Simulation summary

Task: estimate the r²SCAN result for trigonal Ga$_2$In$_4$P$_5$As (No. 156) (+4.5% uniaxial strain along [1-100], other dimensions held).
Answer: ΔE vs. the undeformed cell 17.76 meV atom⁻¹ and uniaxial stress (+ tensile, − compressive) 5.073 GPa